Simulation summary

Crystal, Symmetry, Functional, Theoretical energy gap [eV]
triclinic Ca2NbO6V, P-1, DFT-HSE06, 2.02